Calculated properties

orthorhombic Ga2In2P3Sb (space group Cmm2) by LDA => lowest optical-branch frequency at the BZ center (negative for an imaginary mode) 56.63 cm-1
Ta2VMnCo2 (space group C2/m) by r2SCAN (remark: doubtful) => lowest optical-branch frequency at the BZ center (negative for an imaginary mode) 116.1 cm-1
rhombohedral MgSe2Zn (space group R3m), -3.6% biaxial strain in the (0001) plane, other dimensions held by HSE06 => theoretical energy band gap 3.00 eV
GeSn4C (space group Cm), at 3 GPa by PBEsol (remark: without LO-TO splitting) => highest phonon wavenumber at q = 0 (without LO–TO splitting) 619 cm-1
tetragonal FrInO2 (space group I-42d), +1% uniaxial strain along [100] by PBEsol => total (electronic + ionic) dielectric constant 13.9
rhombohedral BInP2 (space group R3m), -1.2% uniaxial strain along [1-100] by r2SCAN => strain energy 0.944 meV atom⁻¹, stress along the uniaxial loading direction (positive for tension) -1.348 GPa
orthorhombic AsPTaV (space group Imm2) by r2SCAN => near-Fermi-level density of states (DOS, window half-width ≈ 0.2 eV) 0.200 states/eV per atom, Fermi velocity averaged over the Fermi surface 2.824 10⁵ m/s
hexagonal CMn2Sb (space group P6_3/mmc), on the lattice of Nb2CSb by LAK => theoretical energy band gap 0.00 eV
CdGa2Te4 (space group P-42m) by RS-DDH => theoretical energy band gap 1.31 eV
tetragonal LaTi2Zn4 (space group I4/mmm) by PBEsol => electrical resistivity at 300 K 24.6 μΩ·cm
ScIn2N3 (space group P-3m1), -0.75% biaxial strain in the (0001) plane by r2SCAN+rVV10 => theoretical smallest direct gap 1.679 eV
Ge3Si7 (space group Imm2), +1% uniaxial strain along [010] by PBEsol => atomic volume 20.9 Å³/atom
tetragonal BaRb2Sb2Sr (space group P-4m2) by r2SCAN => enthalpy of formation -0.88 eV/atom
hexagonal GeLaZn (space group P6/mmm) by PBEsol => atomic volume 22.3 Å³/atom
rhombohedral As4B5In2P3 (space group R3m) by PBEsol => near-Fermi-level density of states (DOS, window half-width ≈ 0.4 eV) 0.218 states/eV per atom
tetragonal N4Ti4Zr (space group I4/m), -4.5% biaxial strain in the (001) plane, other dimensions held by GFN1-xTB (tight binding) => strain energy 68.60 meV atom⁻¹, average in-plane stress (σxx + σyy)/2 (tensile > 0) -27.06 GPa